- PtSnO₄(100) surface (Cmmm, orthorhombic), film thickness 16.3 Å: DFT-HSE06 (remark: doubtful: it includes the strain energy of another functional's geometry) surface energy 1.77 J/m²
- InTi₄GeC₂(112̄0) surface (P6̄m2, hexagonal), film thickness 6.2 Å: DFT-HSE06 (remark: doubtful: it includes the strain energy of another functional's geometry) surface energy 2.43 J/m²